Calculated properties

Within HISS, H at an interstitial site in amorphous In-Zn oxide (In:Zn = 1:3 at. ratio) (remark: a learned potential made the glass; not checked against measurements) is found to have a standard deviation over sites of the lowest single-hop barrier for proton transfer to another O, charge +1 of 0.26 eV.
Within DD-PBE0, H interstitial in amorphous In-Ga-Zn-O (In:Ga:Zn = 5:1:3) (remark: a learned potential made the glass; not checked against measurements; only 4 of 24 sites gave a value; in r2SCAN it would probably ionise first at some sites; a larger cell would probably lower r2SCAN's barrier at most sites) is found to have a standard deviation across sites of the minimum activation energy for a single hop of H from a metal to a hydroxyl, in the -1 charge state of 0.15 eV.
Within DFT-r2SCAN, a V_O filled by two H in amorphous In-Ga-Zn-O, In:Ga:Zn = 3:1:2 (remark: a learned potential made the glass; not checked against measurements; in r2SCAN it would probably ionise first at some sites) is found to have a spread (1σ) over sites in the smallest single-hop diffusion barrier of H among the cations, charge state 0 of 0.35 eV.
Within DFT-r2SCAN, H_i in a-InGaZnO4 (quench rate 3 K/ps) (remark: a learned potential made the glass; not checked against measurements) is found to have a standard deviation over sites of the lowest single-hop barrier for proton transfer to another O, charge +1 of 0.22 eV.